Computed values

CaCO$_{3}$-IIIb (space group P$\bar{1}$) | r2SCAN | D$_{calc}$ 2.77 g/cm³ | atomization energy per atom 6.07 eV atom⁻¹ [lab value: CaCO3 (R-3c): cohesive energy 2849.3 kJ/mol (298 K, enthalpy of atomisation at 298.15 K); CaCO3 (hexagonal): density 2.71 g/cm³ (single crystal)]
YPt$_{2}$Al (space group Fm$\bar{3}$m) | r2SCAN | D$_{calc}$ 11.74 g/cm³ | energy relative to competing phases 241 meV atom⁻¹ | atomization energy per atom 5.81 eV atom⁻¹ | DOS(E$_{F}$) 0.43 per eV per atom
YTi$_{2}$O$_{4}$ (space group Cmcm) | r2SCAN | D$_{calc}$ 5.36 g/cm³ | energy relative to competing phases 123 meV atom⁻¹ | atomization energy per atom 6.77 eV atom⁻¹
YNiSi (space group P-6m2) | r2SCAN | D$_{calc}$ 5.35 g/cm³ | atomization energy per atom 5.29 eV atom⁻¹ | DOS(E$_{F}$) 0.87 per eV per atom
LiFe(AsO$_{4}$)(OH) (space group P$\bar{1}$) | r²SCAN+U | D$_{calc}$ 3.87 g/cm³ | energy relative to competing phases -18 meV atom⁻¹
Tl₂AgCuTe₂ (space group Pmn2₁, no. 31) | r²SCAN+rVV10 | D$_{calc}$ 8.77 g/cm³ | energy relative to competing phases 33 meV atom⁻¹ | atomization energy per atom 3.03 eV atom⁻¹
EuIrSb (space group I4$_{1}$md) | r2SCAN | D$_{calc}$ 10.20 g/cm³ | energy relative to competing phases 77 meV atom⁻¹ | atomization energy per atom 4.69 eV atom⁻¹ | DOS(E$_{F}$) 0.94 per eV per atom
SrNi$_{4}$P$_{2}$ (space group P4$_{2}$/mnm) | r2SCAN | D$_{calc}$ 6.75 g/cm³ | atomization energy per atom 4.47 eV atom⁻¹ | DOS(E$_{F}$) 0.776 per eV per atom
Co8O(PO4)4Cl3 (space group P1) | r²SCAN+U | D$_{calc}$ 3.97 g/cm³ | energy relative to competing phases 31 meV atom⁻¹
NbON (space group P4/nmm) | r²SCAN+rVV10 | D$_{calc}$ 5.80 g/cm³ | energy relative to competing phases 235 meV atom⁻¹ | atomization energy per atom 6.62 eV atom⁻¹
Rb2NaInF6 (space group Fm-3m) | r2SCAN | D$_{calc}$ 4.33 g/cm³ | atomization energy per atom 4.04 eV atom⁻¹
Na$_{2}$CrO$_{3}$ (space group Fddd) | r²SCAN+U+rVV10 | D$_{calc}$ 3.96 g/cm³ | energy relative to competing phases 50 meV atom⁻¹
GeF$_{2}$ (space group P2$_{1}$/c) | r²SCAN+rVV10 | D$_{calc}$ 3.56 g/cm³ | energy relative to competing phases 109 meV atom⁻¹ | atomization energy per atom 4.06 eV atom⁻¹ [lab value: GeF2 (P212121): cohesive energy 4.19 eV per atom (heats of formation); GeF2 (orthorhombic, P212121): density 3.64 g/cm³ (298 K)]
FeRhF$_{6}$ (space group R$\bar{3}$) | r²SCAN+U | D$_{calc}$ 4.67 g/cm³
Ti2FeAu2 (space group I4/mmm) | r2SCAN | D$_{calc}$ 11.53 g/cm³ | energy relative to competing phases 46 meV atom⁻¹ | atomization energy per atom 4.53 eV atom⁻¹ | DOS(E$_{F}$) 0.60 per eV per atom
Na2TeI6 (space group R-3) | r²SCAN+rVV10 | D$_{calc}$ 4.51 g/cm³ | energy relative to competing phases -5 meV atom⁻¹ | atomization energy per atom 2.23 eV atom⁻¹